Simulation summary

crystal & symmetry & case & method & result \\
\hline
rhombohedral RbYS$_2$ & R-3m, rhombohedral & on the lattice of CsYS2 & r²SCAN & lowest q = 0 optical phonon frequency ν$_{opt}$ (minus sign if imaginary) 61.08 cm-1; mean high-frequency relative permittivity 4.282; directionally averaged long-wavelength refractive index 2.069; optical anisotropy Δn (n$_e$ − n$_o$) -0.187 \\
orthorhombic PbClI & Pnma, orthorhombic & - & rVV10 & lowest q = 0 optical phonon frequency ν$_{opt}$ (minus sign if imaginary) 17.15 cm-1 \\
orthorhombic CaHN & Pnma, orthorhombic & - & GGA-PBEsol & lowest q = 0 optical phonon frequency ν$_{opt}$ (minus sign if imaginary) 139.6 cm-1; mean high-frequency relative permittivity 4.886; directionally averaged long-wavelength refractive index 2.211 \\
Rb2SrCdCl6 & Fm-3m & - & MACE-MPA-0 (machine-learned potential) & lowest q = 0 optical phonon frequency ν$_{opt}$ (minus sign if imaginary) -43.63 cm-1 \\
tetragonal Ga$_4$PAsSb$_2$ & I-4, tetragonal & - & r²SCAN & lowest q = 0 optical phonon frequency ν$_{opt}$ (minus sign if imaginary) 71.66 cm-1; mean κ$_{lat}$ (T = 300 K) 21.89 W m⁻¹ K⁻¹; in-plane (⊥ c) lattice thermal conductivity at 300 K 22.51 W m⁻¹ K⁻¹; lattice thermal conductivity κ$_L$ along c at 300 K 20.64 W m⁻¹ K⁻¹; Tr(κ$_L$)/3 at 300 K with zero isotopic mass variance 22.46 W m⁻¹ K⁻¹ \\
In7Sn2 & P-31m & -0.8% biaxial strain in the (11-20) plane & r²SCAN & lowest q = 0 optical phonon frequency ν$_{opt}$ (minus sign if imaginary) 30.89 cm-1 \\
rhombohedral In$_2$Al$_2$As$_3$Sb & R3m, rhombohedral & +3% uniaxial strain along [1-100], other dimensions held & GGA-PBEsol & lowest q = 0 optical phonon frequency ν$_{opt}$ (minus sign if imaginary) 30.48 cm-1 \\
tetragonal Li$_3$PTe$_4$ & I-42m, tetragonal & - & r²SCAN & lowest q = 0 optical phonon frequency ν$_{opt}$ (minus sign if imaginary) 30.66 cm-1; mean high-frequency relative permittivity 6.395; directionally averaged long-wavelength refractive index 2.529 \\
Y2CuNi & P4/mmm & - & GGA-PBEsol & lowest q = 0 optical phonon frequency ν$_{opt}$ (minus sign if imaginary) 87.99 cm-1; phonon-induced electrical resistivity parallel to the basal plane at 300 K 20.02 micro-ohm cm; phonon-limited electrical resistivity ρ$_c$ at 300 K 21.15 micro-ohm cm; λ$_e$-ph 0.521; electron mean free path at 300 K 4.680 nm \\
trigonal AgSnGaF$_6$ & P312, trigonal & at 10 GPa & r²SCAN & lowest q = 0 optical phonon frequency ν$_{opt}$ (minus sign if imaginary) -122.8 cm-1; mean high-frequency relative permittivity 3.210; directionally averaged long-wavelength refractive index 1.792 \\
tetragonal In$_2$AlAs$_2$Sb & I-4m2, tetragonal & at 6 GPa & GGA-PBEsol & lowest q = 0 optical phonon frequency ν$_{opt}$ (minus sign if imaginary) 23.71 cm-1; mean κ$_{lat}$ (T = 300 K) 3.806 W m⁻¹ K⁻¹; in-plane (⊥ c) lattice thermal conductivity at 300 K 4.580 W m⁻¹ K⁻¹; Tr(κ$_L$)/3 at 300 K with zero isotopic mass variance 3.810 W m⁻¹ K⁻¹ \\
monoclinic Sr$_2$TiZrO$_6$ & C2/m, monoclinic & - & rigid-ion Morse (force field) & lowest q = 0 optical phonon frequency ν$_{opt}$ (minus sign if imaginary) 20.36 cm-1 \\
orthorhombic Y$_2$Si$_3$ & Fdd2, orthorhombic & - & PET-OMAD-S (machine-learned potential) & lowest q = 0 optical phonon frequency ν$_{opt}$ (minus sign if imaginary) 77.41 cm-1 \\
rhombohedral Ge$_4$SF$_6$ & R3, rhombohedral & at 1.5 GPa & r²SCAN+D3(BJ) & lowest q = 0 optical phonon frequency ν$_{opt}$ (minus sign if imaginary) 69.26 cm-1 \\
triclinic W$_8$NbMo & P-1, triclinic & -4.5% biaxial strain in the (001) plane, other dimensions held & PET-OMAD-S (machine-learned potential) & lowest q = 0 optical phonon frequency ν$_{opt}$ (minus sign if imaginary) 148.4 cm-1 \\
CuInSSe & I212121 & - & r²SCAN & lowest q = 0 optical phonon frequency ν$_{opt}$ (minus sign if imaginary) 61.90 cm-1; mean κ$_{lat}$ (T = 300 K) 6.065 W m⁻¹ K⁻¹; Tr(κ$_L$)/3 at 300 K with zero isotopic mass variance 6.097 W m⁻¹ K⁻¹ \\